First-principles data

adsorbate-free Ru(0001), surface Ru atom (bonded to 9 Ru, and to O of the adsorbate; level with the adsorbate-free surface's top heavy atom) beside reacted AlMe2(OiPr) (split into C4H10AlO (on Ru) and CH3 (on Ru)), θ = 0.99 nm⁻² by r2SCAN on r2SCAN+rVV10 geometries (remark: other products may be lower) → Bader atomic charge q(Ru) in the electronic ground state 0.13 e, Bader charge on Ru in the core-hole state, including the charge of the hole -0.16 e